Simulation summary

Crystal & Case & Functional & Remark & TS distance between the two H atoms that become bonded [Å] & d(Si–H) at the TS (bond cleaved) [Å] & d(Ge–H) at the TS (bond cleaved) [Å] & Lower-bound estimate of the transition structure's imaginary frequency [1/cm] \\
\hline
otherwise bare Si0.5Ge0.5(001)-2×1 surface, biaxially strained by −2.0% to match the in-plane lattice of Si & reaction H* + H* → H2(g) (recombinative desorption) at the two atoms of one dimer (Si-H and Ge-H), in-plane supercell area 2.36 nm² & r2SCAN+rVV10 & one random arrangement of the alloy; other bonds change too; the reference surface relaxed to a lower form; the surface rearranged as it relaxed & 1.06 & 1.62 & 2.10 & 966 \\